First-principles data

optB88-vdW//rev-vdW-DF2 gives H transfer from adsorbed Mo(N(CH$_{3}$)$_{2}$)4 to the surface to form Mo(CH$_{3}$NCH$_{2}$)(N(CH$_{3}$)$_{2}$)3* + H* on Mo(110) already covered with 11.4 O atoms/nm² (in-plane cell area 1.75 nm²) (remark: the same calculation in rev-vdW-DF2 missed its lab check on clean surfaces' barriers; the layer has a lower arrangement that the search missed; any barrier to entering the layer is left out) an energy of the transition state relative to the gas-phase reactant of -1.81 eV.